monoclinic zirconium(IV) oxide [P2₁/c, No. 14], point defect Hᵢ, charge 0, spin 1/2, about C1 symmetry, nucleus: Zr with 7 O at 2.13 to 2.26 Å and 1 H at 2.36 Å, with the most spin; r2SCAN on HSE06 geometries (remark: hardly checked against measurements for such a metal; this charge is never the stable one; the orbital term is left out, and may be large; the isotropic part lacks core polarization; in a test radical the isotropic part was over 25% off the all-electron value); axial ⁹¹Zr hyperfine coupling b (A∥ = a + 2b): -8.69 MHz